formula & space group & case & functional & remark & result \\
\hline
hexagonal gallium mononitride & - & Fe at the Ga position & r2SCAN with HSE06 band edges & such peaks were too low in GaN; this method missed its lab check on levels & emission peak if radiative (electron capture at charge +1) 2.26 eV \\
ZrO2 & Pca21 & B on O's site, on the 4a site with 4 Zr + 3 O neighbours at a mean 2.35 Å & r2SCAN with HSE06 band edges & such peaks were too low in GaN & emission peak if radiative (hole capture at charge +1) 2.87 eV \\
hafnium zirconate (HfZrO4) & P-1 & Ta interstitial, alloy with an ordered atomic arrangement & r2SCAN with HSE06 band edges & a lower state may be missing; an unsure finite-size correction; such peaks were too low in GaN & emission peak if radiative (hole capture at charge +3) 2.21 eV \\
CuAu-ordered GaAlAs2 & - & Ir at the Al position, alloy with an ordered atomic arrangement & r2SCAN with HSE06 band edges & a lower state may be missing; such peaks were too low in GaN & emission peak if radiative (electron capture at charge +1) 0.87 eV \\
rocksalt magnesium monoxide & - & Mn interstitial & r2SCAN with HSE06 band edges & a lower state may be missing; such peaks were too low in GaN & emission peak if radiative (electron capture at charge +2) 1.67 eV \\
InAl7N8 & Cm & Be at the In position, alloy with an ordered atomic arrangement & r2SCAN with HSE06 band edges + a polaron self-interaction correction & such peaks were too low in GaN; this method missed its lab check on levels & emission peak if radiative (electron capture at charge 0) 2.14 eV \\
wurtzite CdS & P63mc & interstitial Co & r2SCAN+rVV10 with HSE06 band edges & a lower state may be missing; such peaks were too low in GaN & emission peak if radiative (electron capture at charge +2) 0.94 eV \\
GaAl7N8 & Cm & Zn interstitial, alloy with an ordered atomic arrangement & r2SCAN with HSE06 band edges & a lower state may be missing; such peaks were too low in GaN & emission peak if radiative (hole capture at charge 0) 2.61 eV \\